{"compound": "α-aluminum(III) oxide", "system": "substitutional molybdenum on the aluminum site (MoAl), μ_tot(q = 0) = 3 μB, μ_tot(q = -1) = 2 μB", "method": "DD-r2SCAN", "remark": "such values missed their lab check", "PL band width W(0 K) for hole capture by the -1 state [eV]": 0.77}
{"compound": "wurtzite GaN", "space_group": "P63mc", "system": "As on N's site next to a vacancy of N, net spin 1 μB at charge 0 and 0 μB at charge -1", "method": "r2SCAN", "remark": "such values missed their lab check", "PL band width W(0 K) for hole capture by the -1 state [eV]": 0.37}
{"compound": "Si (elemental silicon)", "system": "carbon-chlorine pair (C_Si–Clᵢ), spin state with total moment 1 μB for defect charge 0 and 0 μB for defect charge -1, metastable form of the defect at charge -1", "method": "HISS", "remark": "one charge would lose its carrier to a band; such values missed their lab check", "PL band width W(0 K) for hole capture by the -1 state [eV]": 0.19}
{"compound": "GaP (gallium monophosphide)", "system": "native gallium interstitial (Gaᵢ), μ_tot(q = +3) = 0 μB, μ_tot(q = +2) = 1 μB", "method": "HSE06", "remark": "such values missed their lab check", "spectral width of the emission at T = 0 K (e⁻ capture, initial q = +3) [eV]": 0.16}